First-principles data

1. gaseous ZnEt(OMe), name: ethyl(methoxo)zinc: PBE0-D3(BJ)//ωB97X-D3(BJ) (remark: not checked against measurements; the ion is at best metastable) adiabatic electron affinity EA_ad -0.06 eV, anion VDE 0.76 eV
2. gaseous HCOOMe, name: methyl formate: PBE0-D3(BJ)//ωB97X-D3(BJ) (remark: not checked against measurements; the ion is at best metastable) adiabatic electron affinity (anion is a weakly bound complex of fragments) -0.16 eV, vertical detachment energy (VDE) of the anion as a loosely bound fragment complex 3.83 eV
3. gaseous IrCp(CO)(SMe2), name: carbonyl(cyclopentadienyl)(dimethyl sulfide)iridium: PBE0-D3(BJ)//ωB97X-D3(BJ) (remark: not checked against measurements; the ion is at best metastable; a dipole-bound anion wouldn't show in this basis) adiabatic electron affinity (anion is a weakly bound complex of fragments) -0.21 eV
4. gaseous TiFCl, name: chlorofluorotitanium: ωB97M-V//ωB97X-D3(BJ) (remark: not checked against measurements; a ground state's spin is unsure) adiabatic electron affinity EA_ad 1.23 eV, anion VDE 1.30 eV
5. gaseous Hf(OH), name: hydroxohafnium: ωB97M-V//ωB97X-D3(BJ) (remark: not checked against measurements; an electronic state is unsure; more diffuse functions might bind the anion more; the ion is at best metastable) adiabatic electron affinity EA_ad -0.16 eV
6. gaseous PH2(CF3), name: (trifluoromethyl)phosphine: B2GP-PLYP-D3(BJ)//ωB97X-D3(BJ) (remark: not checked against measurements; the ion is at best metastable) adiabatic electron affinity EA_ad -0.64 eV, anion VDE 1.20 eV
7. gaseous AlH2(NHtBu), name: (tert-butylamido)dihydridoaluminium: ωB97M-V//ωB97X-D3(BJ) (remark: not checked against measurements; the ion is at best metastable) adiabatic electron affinity EA_ad -0.21 eV, anion VDE 0.50 eV
8. gaseous AlMe2(OAc), name: (acetato)dimethylaluminium: PBE0-D3(BJ)//ωB97X-D3(BJ) (remark: not checked against measurements; the ion is at best metastable) adiabatic electron affinity EA_ad -0.23 eV, anion VDE 1.28 eV
9. gaseous SiCl3Br, name: bromotrichlorosilane: ωB97M-V//ωB97X-D3(BJ) (remark: not checked against measurements) adiabatic electron affinity EA_ad 0.88 eV, anion VDE 2.83 eV
10. gaseous Ti(GeH3)Cl2, name: dichloro(germyl)titanium: ωB97M-V//ωB97X-D3(BJ) (remark: not checked against measurements) adiabatic electron affinity EA_ad 2.42 eV
11. gaseous LuBr, name: lutetium monobromide: B2GP-PLYP-D3(BJ)//ωB97X-D3(BJ) (remark: not checked against measurements; includes a large, rough spin-orbit shift; more diffuse functions might bind the anion more) adiabatic electron affinity EA_ad 0.28 eV, anion VDE 0.28 eV
12. gaseous Al(CH2SiMe3)Cl, name: chloro(trimethylsilylmethyl)aluminium: ωB97M-V//ωB97X-D3(BJ) (remark: not checked against measurements) adiabatic electron affinity EA_ad 1.73 eV
13. gaseous SnMe3(NMe2), name: (dimethylamido)trimethyltin: r2SCAN-D4//ωB97X-D3(BJ) (remark: not checked against measurements; the ion is at best metastable) adiabatic electron affinity EA_ad -0.23 eV, anion VDE 0.97 eV
14. gaseous Fe(CO)4(CNMe), name: tetracarbonyl(methyl isocyanide)iron: B2GP-PLYP-D3(BJ)//ωB97X-D3(BJ) (remark: not checked against measurements; the double hybrid and the other functionals disagree; spin-contaminated) adiabatic electron affinity (anion is a weakly bound complex of fragments) -1.12 eV
15. gaseous OsH3, name: osmium trihydride: ωB97M-V//ωB97X-D3(BJ) (remark: not checked against measurements; a ground state's spin is unsure) adiabatic electron affinity EA_ad 1.19 eV, anion VDE 1.96 eV
16. gaseous SOCl, name: chlorooxosulfur: B2GP-PLYP-D3(BJ)//ωB97X-D3(BJ) (remark: a ground state's spin is unsure) adiabatic electron affinity EA_ad 1.90 eV
17. gaseous AlCl, name: aluminium monochloride: r2SCAN-D4//ωB97X-D3(BJ) (remark: not checked against measurements; more diffuse functions might bind the anion more) adiabatic electron affinity EA_ad 0.32 eV, anion VDE 0.41 eV
18. gaseous Ir(MeCp)(C2H4)2, name: bis(ethylene)(methylcyclopentadienyl)iridium: B2GP-PLYP-D3(BJ)//ωB97X-D3(BJ) (remark: not checked against measurements; the ion is at best metastable) adiabatic electron affinity EA_ad -0.62 eV, anion VDE 0.26 eV
19. gaseous GaH3(thf), name: trihydrido(tetrahydrofuran)gallium: CCSD(T)//ωB97X-D3(BJ) (remark: not checked against measurements; the ion is at best metastable; a dipole-bound anion wouldn't show in this basis) adiabatic electron affinity (anion is a weakly bound complex of fragments) -0.18 eV
20. gaseous Ti(MeCp)Cl2, name: dichloro(methylcyclopentadienyl)titanium: ωB97M-V//ωB97X-D3(BJ) (remark: not checked against measurements) adiabatic electron affinity EA_ad 1.51 eV
21. gaseous CoCp, name: (cyclopentadienyl)cobalt: ωB97M-V//ωB97X-D3(BJ) (remark: not checked against measurements; a structure keeps a stray imaginary mode) adiabatic electron affinity EA_ad 0.65 eV, anion VDE 0.64 eV
22. gaseous SiBr(NMe2)3, name: bromotris(dimethylamino)silane: PBE0-D3(BJ)//ωB97X-D3(BJ) (remark: not checked against measurements; the ion is at best metastable; a dipole-bound anion wouldn't show in this basis) adiabatic electron affinity EA_ad -0.59 eV
23. gaseous SiCpH3, name: (cyclopentadienyl)silane: B2GP-PLYP-D3(BJ)//ωB97X-D3(BJ) (remark: not checked against measurements; the ion is at best metastable) adiabatic electron affinity EA_ad -0.59 eV, anion VDE 1.44 eV
24. gaseous SeHEt, name: ethylhydridoselenium: ωB97M-V//ωB97X-D3(BJ) (remark: not checked against measurements; the ion is at best metastable) adiabatic electron affinity (anion is a weakly bound complex of fragments) -0.34 eV, vertical detachment energy (VDE) of the anion as a loosely bound fragment complex 2.22 eV